Calculated properties

Task: estimate the mBJ result for tetragonal AgCl2Na (#123) (remark: doubtful).
Answer: directional harmonic mean hole mass ⟨1/m_h*⟩⁻¹ 0.999 m0